{"compound": "Y(SH)S", "space_group": "P2_1/m", "method": "the study of doping limits (r2SCAN, against HSE06's band edges)", "E_C − E_F at the n-type doping limit [eV]": 1.21, "p-type doping limit relative to the valence band maximum [eV]": 0.41}
{"compound": "Sr3InP3", "space_group": "Pnma", "method": "the study of doping limits (r2SCAN+rVV10, against HSE06's band edges)", "E_C − E_F at the n-type doping limit [eV]": -0.29, "p-type doping limit relative to the valence band maximum [eV]": 0.07}
{"compound": "rosiaite (lead metaantimonate)", "method": "the study of doping limits (r2SCAN, against HSE06's band edges)", "E_C − E_F at the n-type doping limit [eV]": -0.22, "p-type doping limit relative to the valence band maximum [eV]": 0.13}
{"compound": "Cs2SiSe3", "space_group": "C2/m", "method": "the study of doping limits (r2SCAN, against HSE06's band edges)", "E_C − E_F at the n-type doping limit [eV]": 0.47}
{"compound": "TlLaS2", "space_group": "R-3m", "method": "the study of doping limits (r2SCAN+rVV10, against HSE06's band edges)", "E_C − E_F at the n-type doping limit [eV]": 1.29, "p-type doping limit relative to the valence band maximum [eV]": 0.19}
{"compound": "barium zincate", "space_group": "P3_121", "method": "the study of doping limits (r2SCAN, against HSE06's band edges)", "E_C − E_F at the n-type doping limit [eV]": 0.37, "p-type doping limit relative to the valence band maximum [eV]": 0.42}
{"compound": "La4O4ICl3", "space_group": "P4mm", "method": "the study of doping limits (r2SCAN+rVV10, against HSE06's band edges)", "E_C − E_F at the n-type doping limit [eV]": -0.48, "p-type doping limit relative to the valence band maximum [eV]": 0.54}
{"compound": "Ag2IBr", "space_group": "R-3m", "method": "the study of doping limits (r2SCAN+rVV10, against HSE06's band edges)", "E_C − E_F at the n-type doping limit [eV]": 1.01}
{"compound": "KAlTe2", "space_group": "C2/c", "method": "the study of doping limits (r2SCAN+rVV10, against HSE06's band edges)", "E_C − E_F at the n-type doping limit [eV]": 0.75}
{"compound": "CsCdSbSe3", "space_group": "P2_1/c", "method": "the study of doping limits (r2SCAN+rVV10, against HSE06's band edges)", "E_C − E_F at the n-type doping limit [eV]": 0.76}
{"compound": "KCuNb2O6", "space_group": "C2/m", "method": "the study of doping limits (r2SCAN, against HSE06's band edges)", "E_C − E_F at the n-type doping limit [eV]": 1.42}
{"compound": "LiCaSb", "space_group": "Pnma", "method": "the study of doping limits (r2SCAN, against HSE06's band edges)", "E_C − E_F at the n-type doping limit [eV]": -0.38, "p-type doping limit relative to the valence band maximum [eV]": -1.15}
{"compound": "Sr3Sn4Se7", "space_group": "P2_1/c", "method": "the study of doping limits (r2SCAN+rVV10, against HSE06's band edges)", "E_C − E_F at the n-type doping limit [eV]": 0.15}
{"compound": "chalcopyrite lithium gallium telluride", "method": "the study of doping limits (r2SCAN+rVV10, against HSE06's band edges)", "E_C − E_F at the n-type doping limit [eV]": 0.89}
{"compound": "CsSn2BrCl4", "space_group": "I4/mcm", "method": "the study of doping limits (r2SCAN+rVV10, against HSE06's band edges)", "E_C − E_F at the n-type doping limit [eV]": 0.89}
{"compound": "Na3TlI4", "space_group": "Cmcm", "method": "the study of doping limits (r2SCAN+rVV10, against HSE06's band edges)", "E_C − E_F at the n-type doping limit [eV]": 0.80, "p-type doping limit relative to the valence band maximum [eV]": -0.22}